phonons alone in r2SCAN, at 300 K predicts that HfOs3Ti2 (space group P4/mmm, tetragonal) has an electron MFP at 300 K from r²SCAN of 58.3 nm.

phonons alone in r2SCAN, at 300 K predicts that Ca4H12Rh3 (space group Im-3m, cubic) has an electron MFP at 300 K from r²SCAN of 54.2 nm.